Calculated properties

With r2SCAN, we obtain for Al₂ZnCa₈ (C2/m) an elastic constant (C11) of 42.5 GPa, an elastic constant (C12) of 17.1 GPa, an elastic constant (C13) of 11.5 GPa, an elastic constant (C22) of 52.8 GPa, an elastic constant (C23) of 22.6 GPa and an elastic constant (C33) of 41.5 GPa.

Calculations on ScY₂ (Cm) with r2SCAN yield a resistivity times mean free path along worst axis of 29.5 ×10⁻¹⁶ Ω m² and a spin polarisation of current of 13 %.

With r²SCAN+rVV10, we obtain for C₈H₁₄S₄ (P1̄) an electrons per atom (filled shells, C 2p) of 3.2, an electrons per atom (filled shells, H 1s) of 0.7, a band centre from the valence band top (filled shells, H 1s) of -5.39 eV, an electrons per atom (filled shells, S 3p) of 4.2 and a band centre from the valence band top (filled shells, S 3p) of -2.48 eV.

With r2SCAN, we obtain for AuCu₅Ge₂ (I4/mmm) a states at the Fermi level of 0.31 per eV per atom.

With HSE06, we obtain for BiTbCl₆ (C2) (remark: 4f levels left out) a calculated least direct gap of 5.10 eV.

With r²SCAN+rVV10, we obtain for Sc₄BiTe₃ (I4/mmm) a volume of 25.6 Å³ per atom.

Calculations on TaTl3Po4 (I-43m) with r²SCAN shifted to the HSE06 gap+SOC yield a direct absorption at 589 nm of 41 per μm and an efficiency of an ideal solar cell 0.5 μm thick by direct absorption of 26.5 %.

With r²SCAN shifted to the HSE06 gap, we obtain for KEu(SO₄)₂·H₂O (P2₁/c) a refractive index at 589 nm (along b) of 1.66, a refractive index at 589 nm (at 48° from c) of 1.67 and a refractive index at 589 nm (at 19° from a) of 1.74.